Relaxed structures from a DFT study of interstitial Zn at the P core of the Lomer edge dislocation in GaP (F-43m)

They can include metastable forms and reference structures, such as a clean host or a free molecule. Learned potentials proposed many of the starting structures, and made any amorphous part.

The defect in the dipole's cell (Ga280P280Zn, charge +2), relaxed in r2SCAN:
561
Lattice="19.1433 -19.3605 -1.9294 19.1434 19.3605 1.9258 0 0 15.4207" pbc="T T T"
Ga 19.184 -17.269 -0.01
P 17.369 -15.857 -0.003
P 21.196 -15.911 -0.005
Ga 19.653 -11.766 -0.003
Ga 23.487 -11.805 -0.003
Ga 15.906 -11.663 -0.002
Ga 12.145 -11.502 -0.002
P 25.486 -10.461 -0.004
P 21.59 -10.388 -0.003
P 10.206 -10.253 -0.001
P 14.075 -10.258 -0.002
P 17.818 -10.334 -0.002
Ga 8.3 -6.415 -0.001
Ga 12.12 -6.413 -0.002
Ga 15.87 -6.309 -0.002
Ga 19.587 -6.222 -0.002
Ga 23.438 -6.213 -0.004
Ga 27.357 -6.136 -0.006
Ga 31.287 -6.137 -0.017
P 10.208 -5.158 -0.001
P 6.464 -5.024 -0.002
P 13.955 -5.023 -0.001
P 17.655 -4.84 -0.002
P 21.464 -4.829 -0.003
P 25.345 -4.774 -0.004
P 33.334 -4.793 -0.035
P 29.333 -4.66 -0.008
Ga 9.003 -1.189 -0.002
Ga 11.423 -1.19 -0.001
Ga 5.341 -0.788 -0.004
Ga 15.091 -0.793 -0.002
Ga 1.5 -0.699 -0.02
Ga 18.944 -0.717 -0.002
Ga 22.826 -0.673 -0.003
Ga 26.773 -0.573 -0.007
Ga 31.908 -0.562 -0.019
Ga 33.35 -3.383 1.846
P 18.83 -18.618 1.926
Ga 17.585 -14.493 1.926
Ga 21.399 -14.543 1.925
P 23.406 -13.201 1.925
P 19.544 -13.135 1.925
P 15.835 -12.989 1.926
Ga 29.323 -9.055 1.921
Ga 10.209 -8.963 1.927
Ga 14.066 -8.964 1.926
Ga 17.82 -8.994 1.926
Ga 21.59 -8.999 1.925
Ga 25.468 -9.033 1.924
P 8.274 -7.703 1.927
P 12.14 -7.702 1.926
P 15.945 -7.624 1.926
P 19.686 -7.59 1.925
P 23.523 -7.616 1.924
P 27.405 -7.571 1.922
Ga 10.21 -3.88 1.926
Ga 6.588 -3.717 1.924
Ga 13.839 -3.717 1.926
Ga 17.462 -3.485 1.925
Ga 21.277 -3.455 1.925
Ga 25.204 -3.378 1.923
Ga 29.294 -3.23 1.914
P 8.455 -2.425 1.926
P 11.965 -2.428 1.927
P 4.931 -2.124 1.926
P 15.496 -2.129 1.926
P 19.282 -2.066 1.926
P 23.137 -2.035 1.925
P 35.557 -2.007 1.907
P 27.134 -1.929 1.924
P 31.504 -1.903 1.921
Ga 7.866 1.833 1.926
Ga 12.559 1.826 1.926
Ga 3.897 2.02 1.924
Ga 16.53 2.008 1.925
Ga 20.389 2.054 1.925
Ga 24.174 2.116 1.925
Ga 34.533 2.144 1.919
Ga 27.699 2.575 1.924
Ga 30.999 2.583 1.922
P 10.206 2.982 1.926
P 5.993 3.331 1.926
P 14.426 3.328 1.926
P 18.374 3.437 1.925
P 22.193 3.488 1.925
P 25.756 3.769 1.925
P 32.94 3.779 1.923
P 29.347 4.123 1.925
Ga 8.258 7.408 1.926
Ga 12.138 7.403 1.925
Ga 16.065 7.545 1.925
Ga 19.908 7.578 1.924
Ga 23.654 7.686 1.925
Ga 27.413 7.854 1.925
P 10.2 8.873 1.922
P 14.062 8.895 1.921
P 17.967 8.964 1.921
P 21.739 9.019 1.923
P 25.48 9.099 1.925
Ga 23.698 13.047 1.922
Ga 16.112 13.146 1.914
Ga 19.986 13.136 1.915
P 18.096 14.526 1.906
P 21.91 14.521 1.921
P 16.026 11.722 3.827
P 12.127 11.78 3.838
P 19.869 11.761 3.84
Ga 18.357 15.931 3.779
Ga 22.121 15.877 3.841
P 20.313 17.319 3.848
Ga 19.184 -17.269 3.862
P 17.369 -15.857 3.854
P 21.196 -15.911 3.855
Ga 19.653 -11.766 3.854
Ga 23.486 -11.805 3.853
Ga 15.906 -11.663 3.854
Ga 12.145 -11.502 3.854
P 25.486 -10.461 3.853
P 21.59 -10.388 3.853
P 10.206 -10.253 3.854
P 14.075 -10.258 3.854
P 17.818 -10.334 3.854
Ga 8.3 -6.416 3.855
Ga 12.119 -6.413 3.854
Ga 15.869 -6.309 3.854
Ga 19.586 -6.222 3.853
Ga 23.435 -6.215 3.852
Ga 31.194 -6.205 3.852
Ga 27.343 -6.145 3.852
P 10.207 -5.158 3.854
P 6.464 -5.021 3.854
P 13.954 -5.023 3.854
P 17.654 -4.84 3.853
P 21.462 -4.829 3.853
P 25.341 -4.774 3.852
P 33.322 -4.788 3.852
P 29.318 -4.654 3.852
Ga 9.003 -1.189 3.854
Ga 11.423 -1.19 3.854
Ga 5.342 -0.788 3.855
Ga 15.091 -0.794 3.853
Ga 1.504 -0.694 3.855
Ga 18.944 -0.718 3.853
Ga 22.825 -0.673 3.853
Ga 26.772 -0.573 3.852
Ga 31.909 -0.56 3.852
Ga 35.91 -0.547 3.852
P 7.433 0.517 3.854
P 12.991 0.514 3.854
P 3.537 0.673 3.855
P 16.895 0.664 3.853
P 20.769 0.71 3.853
P 24.654 0.782 3.853
P 34.033 0.808 3.851
P 28.228 1.292 3.852
P 30.468 1.304 3.852
Ga 10.202 4.444 3.854
Ga 6.149 4.713 3.854
Ga 14.262 4.706 3.853
Ga 18.164 4.8 3.853
Ga 21.978 4.846 3.853
Ga 25.66 5.091 3.853
Ga 33.041 5.103 3.852
Ga 29.349 5.371 3.852
P 8.244 5.966 3.854
P 12.164 5.963 3.853
P 16.151 6.153 3.853
P 20.016 6.215 3.853
P 23.721 6.363 3.853
P 27.415 6.572 3.853
P 31.281 6.575 3.852
Ga 14.059 10.307 3.852
Ga 17.97 10.335 3.851
Ga 21.749 10.351 3.85
Ga 25.495 10.39 3.852
P 23.613 11.735 3.851
P 18.816 -18.633 5.785
Ga 17.584 -14.494 5.784
Ga 21.399 -14.543 5.784
P 23.406 -13.2 5.781
P 19.544 -13.136 5.781
P 15.835 -12.99 5.782
Ga 29.323 -9.055 5.783
Ga 10.209 -8.963 5.782
Ga 14.066 -8.964 5.781
Ga 17.82 -8.994 5.781
Ga 21.59 -8.999 5.781
Ga 25.468 -9.033 5.781
P 8.274 -7.704 5.782
P 12.14 -7.702 5.782
P 15.945 -7.624 5.781
P 19.686 -7.59 5.781
P 23.523 -7.615 5.781
P 27.405 -7.571 5.782
Ga 10.21 -3.88 5.782
Ga 6.588 -3.717 5.784
Ga 13.838 -3.716 5.782
Ga 17.462 -3.485 5.781
Ga 21.277 -3.455 5.781
Ga 25.204 -3.378 5.782
Ga 29.294 -3.23 5.79
P 8.455 -2.424 5.782
P 11.965 -2.428 5.782
P 4.931 -2.124 5.784
P 15.496 -2.129 5.781
P 19.282 -2.066 5.781
P 23.137 -2.035 5.781
P 35.557 -2.007 5.796
P 27.134 -1.929 5.781
P 31.503 -1.903 5.783
Ga 7.866 1.833 5.783
Ga 12.559 1.826 5.782
Ga 3.897 2.02 5.786
Ga 16.53 2.008 5.781
Ga 20.389 2.054 5.781
Ga 24.174 2.116 5.781
Ga 34.533 2.144 5.784
Ga 27.699 2.575 5.781
Ga 30.999 2.583 5.783
P 10.205 2.981 5.782
P 5.993 3.331 5.782
P 14.425 3.327 5.782
P 18.374 3.437 5.781
P 22.193 3.488 5.781
P 25.756 3.769 5.78
P 32.94 3.779 5.781
P 29.347 4.123 5.78
Ga 8.256 7.406 5.782
Ga 12.135 7.4 5.782
Ga 16.065 7.539 5.781
Ga 19.909 7.576 5.781
Ga 23.655 7.686 5.78
Ga 27.413 7.854 5.78
P 10.199 8.873 5.782
P 14.061 8.891 5.782
P 17.966 8.96 5.781
P 21.738 9.02 5.78
P 25.48 9.099 5.78
Ga 16.101 13.033 5.782
Ga 23.703 13.043 5.78
Ga 20.065 13.068 5.781
P 18.139 14.526 5.781
P 21.916 14.53 5.781
Zn 16.224 15.934 5.781
Ga 33.35 -3.382 5.859
Ga 19.182 -17.28 7.721
P 17.369 -15.861 7.709
P 21.194 -15.914 7.71
Ga 19.653 -11.766 7.709
Ga 23.487 -11.804 7.709
Ga 15.906 -11.663 7.71
Ga 12.145 -11.503 7.71
P 25.487 -10.46 7.709
P 21.59 -10.388 7.708
P 10.206 -10.253 7.71
P 14.075 -10.258 7.709
P 17.818 -10.334 7.709
Ga 8.3 -6.415 7.71
Ga 12.12 -6.413 7.709
Ga 15.87 -6.309 7.709
Ga 19.587 -6.222 7.708
Ga 23.438 -6.213 7.709
Ga 27.357 -6.136 7.711
Ga 31.288 -6.137 7.721
P 10.208 -5.158 7.71
P 6.464 -5.023 7.711
P 13.954 -5.023 7.709
P 17.655 -4.84 7.708
P 21.464 -4.829 7.708
P 25.345 -4.774 7.709
P 33.334 -4.793 7.739
P 29.333 -4.66 7.713
Ga 9.003 -1.189 7.71
Ga 11.423 -1.19 7.71
Ga 5.341 -0.788 7.714
Ga 15.091 -0.793 7.709
Ga 1.5 -0.699 7.73
Ga 18.944 -0.717 7.709
Ga 22.826 -0.673 7.709
Ga 26.773 -0.573 7.712
Ga 31.908 -0.562 7.723
P 7.432 0.517 7.711
P 12.991 0.514 7.709
P 3.535 0.672 7.714
P 16.896 0.664 7.709
P 20.769 0.71 7.709
P 24.654 0.782 7.709
P 34.045 0.794 7.703
P 28.228 1.292 7.708
P 30.468 1.303 7.709
Ga 10.202 4.444 7.71
Ga 6.149 4.714 7.711
Ga 14.262 4.706 7.71
Ga 18.164 4.8 7.709
Ga 21.978 4.847 7.709
Ga 25.659 5.091 7.708
Ga 33.041 5.103 7.709
Ga 29.349 5.371 7.708
P 8.244 5.966 7.71
P 12.164 5.963 7.71
P 16.151 6.153 7.71
P 20.016 6.215 7.709
P 23.721 6.363 7.708
P 27.415 6.572 7.708
P 31.281 6.575 7.708
Ga 14.059 10.307 7.711
Ga 17.97 10.335 7.711
Ga 21.749 10.351 7.711
Ga 25.495 10.39 7.708
P 16.026 11.722 7.737
P 23.613 11.735 7.709
P 12.128 11.78 7.725
P 19.869 11.761 7.722
Ga 22.121 15.877 7.721
P 20.313 17.319 7.714
Ga 35.901 -0.594 7.799
Ga 18.358 15.93 7.783
P 18.801 -18.642 9.636
Ga 17.585 -14.495 9.636
Ga 21.4 -14.544 9.636
P 23.407 -13.2 9.636
P 19.544 -13.136 9.636
P 15.835 -12.991 9.636
Ga 10.209 -8.963 9.637
Ga 14.067 -8.964 9.636
Ga 17.82 -8.994 9.636
Ga 21.592 -8.998 9.636
Ga 25.473 -9.03 9.636
Ga 29.336 -9.042 9.638
P 8.274 -7.704 9.637
P 12.14 -7.702 9.637
P 15.945 -7.624 9.636
P 19.687 -7.59 9.636
P 23.525 -7.615 9.636
P 27.409 -7.569 9.637
Ga 10.21 -3.88 9.637
Ga 6.586 -3.716 9.638
Ga 13.839 -3.716 9.637
Ga 17.463 -3.484 9.636
Ga 21.279 -3.455 9.636
Ga 25.211 -3.376 9.636
Ga 33.465 -3.36 9.649
Ga 29.324 -3.223 9.64
P 8.454 -2.425 9.637
P 11.965 -2.428 9.637
P 4.928 -2.126 9.639
P 15.496 -2.129 9.636
P 19.283 -2.066 9.636
P 23.14 -2.035 9.636
P 35.567 -2.038 9.644
P 27.143 -1.929 9.636
P 31.542 -1.925 9.639
Ga 7.866 1.833 9.638
Ga 12.559 1.827 9.637
Ga 3.897 2.02 9.642
Ga 16.53 2.008 9.636
Ga 20.389 2.054 9.636
Ga 24.174 2.116 9.637
Ga 34.533 2.135 9.641
Ga 27.699 2.576 9.636
Ga 30.998 2.582 9.639
P 10.206 2.982 9.638
P 5.994 3.331 9.638
P 14.426 3.327 9.637
P 18.374 3.437 9.637
P 22.192 3.488 9.637
P 25.756 3.769 9.635
P 32.942 3.775 9.634
P 29.347 4.123 9.635
Ga 8.258 7.408 9.638
Ga 12.138 7.403 9.638
Ga 16.065 7.545 9.638
Ga 19.908 7.578 9.638
Ga 23.654 7.686 9.636
Ga 27.413 7.854 9.635
P 10.201 8.874 9.641
P 14.062 8.895 9.642
P 17.967 8.964 9.642
P 21.739 9.019 9.639
P 25.48 9.099 9.636
Ga 23.698 13.047 9.639
Ga 16.112 13.146 9.649
Ga 19.986 13.136 9.647
P 21.91 14.521 9.641
P 18.096 14.526 9.656
Ga 19.182 -17.279 11.551
P 17.369 -15.861 11.563
P 21.194 -15.914 11.562
Ga 19.654 -11.766 11.563
Ga 23.488 -11.804 11.563
Ga 15.906 -11.663 11.563
Ga 12.145 -11.503 11.563
P 25.488 -10.46 11.563
P 21.59 -10.388 11.563
P 10.206 -10.254 11.564
P 14.075 -10.258 11.564
P 17.819 -10.334 11.564
Ga 8.3 -6.415 11.565
Ga 12.12 -6.413 11.564
Ga 15.87 -6.309 11.564
Ga 19.588 -6.222 11.563
Ga 23.44 -6.211 11.563
Ga 27.364 -6.132 11.563
Ga 31.308 -6.125 11.563
P 10.208 -5.158 11.565
P 6.464 -5.024 11.565
P 13.955 -5.023 11.564
P 17.655 -4.84 11.564
P 21.465 -4.829 11.563
P 25.348 -4.774 11.563
P 33.345 -4.772 11.563
P 29.341 -4.658 11.563
Ga 9.002 -1.189 11.564
Ga 11.422 -1.19 11.565
Ga 5.339 -0.787 11.565
Ga 15.091 -0.793 11.564
Ga 1.488 -0.703 11.565
Ga 18.944 -0.717 11.564
Ga 22.826 -0.672 11.563
Ga 26.774 -0.573 11.563
Ga 31.917 -0.564 11.562
Ga 35.885 -0.648 11.562
P 7.432 0.517 11.565
P 12.991 0.514 11.564
P 3.531 0.669 11.566
P 16.895 0.664 11.564
P 20.769 0.71 11.564
P 24.654 0.782 11.563
P 34.05 0.789 11.562
P 28.228 1.292 11.563
P 30.469 1.298 11.563
Ga 10.203 4.446 11.565
Ga 6.15 4.715 11.565
Ga 14.263 4.708 11.565
Ga 18.163 4.802 11.564
Ga 21.977 4.848 11.564
Ga 25.659 5.092 11.563
Ga 33.043 5.099 11.562
Ga 29.349 5.371 11.563
P 8.245 5.967 11.566
P 12.165 5.964 11.566
P 16.152 6.155 11.566
P 20.016 6.216 11.565
P 23.721 6.363 11.564
P 27.415 6.573 11.563
P 31.282 6.573 11.562
Ga 14.067 10.33 11.566
Ga 17.965 10.356 11.566
Ga 21.743 10.359 11.565
Ga 25.495 10.391 11.564
P 16.028 11.744 11.569
P 23.614 11.734 11.564
P 12.132 11.79 11.571
P 19.872 11.766 11.567
Ga 18.296 15.917 11.578
Ga 22.11 15.88 11.569
P 20.288 17.3 11.568
P 18.816 -18.633 13.487
Ga 17.584 -14.494 13.487
Ga 21.4 -14.543 13.487
P 23.407 -13.2 13.49
P 19.544 -13.136 13.49
P 15.835 -12.99 13.491
Ga 10.209 -8.963 13.492
Ga 14.067 -8.964 13.491
Ga 17.82 -8.994 13.491
Ga 21.591 -8.998 13.49
Ga 25.473 -9.03 13.49
Ga 29.336 -9.043 13.487
P 8.274 -7.704 13.492
P 12.141 -7.702 13.492
P 15.945 -7.624 13.492
P 19.687 -7.59 13.491
P 23.525 -7.615 13.49
P 27.409 -7.569 13.488
Ga 10.21 -3.88 13.492
Ga 6.586 -3.716 13.491
Ga 13.839 -3.716 13.492
Ga 17.463 -3.484 13.491
Ga 21.279 -3.455 13.49
Ga 25.211 -3.376 13.489
Ga 33.465 -3.36 13.476
Ga 29.324 -3.223 13.486
P 8.454 -2.425 13.492
P 11.965 -2.428 13.492
P 4.928 -2.126 13.492
P 15.496 -2.129 13.491
P 19.283 -2.066 13.491
P 23.14 -2.035 13.49
P 35.567 -2.038 13.48
P 27.143 -1.929 13.489
P 31.542 -1.924 13.486
Ga 7.866 1.833 13.492
Ga 12.559 1.827 13.492
Ga 3.897 2.02 13.489
Ga 16.53 2.008 13.491
Ga 20.389 2.055 13.491
Ga 24.174 2.117 13.49
Ga 34.533 2.135 13.482
Ga 27.699 2.576 13.489
Ga 30.998 2.582 13.487
P 10.206 2.982 13.492
P 5.994 3.331 13.492
P 14.426 3.328 13.492
P 18.374 3.437 13.492
P 22.193 3.488 13.491
P 25.756 3.769 13.491
P 32.942 3.775 13.491
P 29.347 4.123 13.49
Ga 8.26 7.41 13.492
Ga 12.141 7.409 13.492
Ga 16.065 7.55 13.492
Ga 19.906 7.583 13.491
Ga 23.653 7.687 13.491
Ga 27.413 7.855 13.491
P 10.202 8.876 13.492
P 14.064 8.901 13.492
P 17.966 8.969 13.492
P 21.739 9.021 13.491
P 25.481 9.099 13.491
Ga 23.696 13.048 13.491
Ga 19.979 13.138 13.491
Ga 16.111 13.154 13.492
P 18.097 14.531 13.492
P 21.908 14.52 13.491
Ga 35.901 -0.594 15.325
P 7.432 0.517 15.419
P 12.991 0.514 15.419
P 3.535 0.672 15.417
P 16.896 0.664 15.419
P 20.769 0.71 15.418
P 24.654 0.782 15.418
P 34.045 0.794 15.421
P 28.228 1.292 15.417
P 30.468 1.303 15.416
Ga 10.203 4.445 15.419
Ga 6.15 4.714 15.419
Ga 14.263 4.708 15.419
Ga 18.163 4.802 15.419
Ga 21.977 4.847 15.418
Ga 25.659 5.091 15.418
Ga 33.041 5.103 15.416
Ga 29.349 5.371 15.417
P 8.245 5.966 15.419
P 12.165 5.964 15.418
P 16.151 6.155 15.418
P 20.016 6.216 15.418
P 23.721 6.363 15.418
P 27.415 6.572 15.418
P 31.281 6.575 15.417
Ga 14.067 10.33 15.418
Ga 17.965 10.356 15.417
Ga 21.743 10.359 15.417
Ga 25.495 10.391 15.418
P 16.028 11.744 15.415
P 23.614 11.734 15.417
P 12.132 11.79 15.413
P 19.872 11.766 15.416
Ga 18.296 15.916 15.405
Ga 22.111 15.88 15.414
P 20.288 17.3 15.414
